Simulation summary

an O vacancy near the interface of amorphous Al2O3 on the (001) surface of bixbyite In2O3 (7.3 Å into the bixbyite In2O3 from interface 1, at a site bonded to 4 In) was studied in HSE06 (remark: one site in one model; one charge is only metastable; this method missed its lab check), where its transition level above valence band of bixbyite In2O3 (+1/0) equals 2.72 eV, its transition level below conduction band of bixbyite In2O3 (+1/0) equals -0.12 eV, its transition level above valence band of amorphous Al2O3 (+1/0) equals 2.82 eV and its transition level below conduction band of amorphous Al2O3 (+1/0) equals 2.62 eV.